At the r²SCAN+rVV10 level, dicarbonyl(cyclopentadienyl)cobalt adsorbed on a full inhibitor layer of butanethiol (bound by BuSH → C4H9S* + ½ H2; 5.7 per nm²), less one molecule per cell, on bare Ru(0001) (1.57 nm² cell) (remark: not checked against measurements; it binds more strongly between the inhibitors) shows an adsorption energy for molecular (undissociated) adsorption, negative if favorable of -0.65 eV. At the optB88-vdW//r²SCAN+rVV10 level, MoOCl4 adsorbed on a full inhibitor layer of butanethiol (bound by BuSH → C4H9S* + ½ H2; 5.9 per nm²), less one molecule per cell, on bare Mo(110) slab (supercell area of 1.54 nm²) (remark: not checked against measurements; its electronic state is in doubt; the inhibitors move aside, over an unknown barrier) shows an adsorption energy for molecular (undissociated) adsorption, negative if favorable of -4.39 eV.